First-principles data

GGA-PBEsol run on K4HfZrF12 (potassium hafnium zirconium fluoride) (space group C2) finished: mean interatomic distance between hafnium and its 8 nearest neighbouring atoms = 2.111 Å, mean interatomic distance between zirconium and its 8 nearest neighbouring atoms = 2.114 Å